Computed values

When AlZn$_{2}$Ni$_{3}$ [P4/mmm, No. 123] is calculated with PBE, the density of states within about 0.2 eV of the Fermi energy is 0.495 states/eV per atom.
We ran PBEsol on Mo$_{2}$W$_{5}$ [Fmmm, No. 69] (uniaxial strain ∥ [010]: +3.6%) and found that its density of states within about 0.2 eV of the Fermi energy is 0.538 states/eV per atom, its elastic strain energy is 21.59 meV atom⁻¹ and its σ (uniaxial, tension positive) is 12.40 GPa.